- Sr3SbBO3 (P63/mmc, hexagonal): DD-r²SCANH with spin-orbit coupling excess of the least direct gap over the band gap by DD-r2SCANH 0.12 eV
- CuGa2AsTe2 (I-4m2): Boltzmann equation in r²SCAN share of the lattice thermal conductivity that is tunnelling between modes at 300 K by the Boltzmann equation in r2SCAN 0.49 %, ratio of the best direction's lattice thermal conductivity to the worst's at 300 K by the Boltzmann equation in r2SCAN 1.68, lattice thermal conductivity in its worst direction at 300 K by the Boltzmann equation in r2SCAN 9.09 W/(m K), mean width of the phonons, as a share of their frequency, at 300 K by the Boltzmann equation in r2SCAN 0.73 %, mean lattice thermal conductivity in r2SCAN at 300 K 13.18 W/(m K)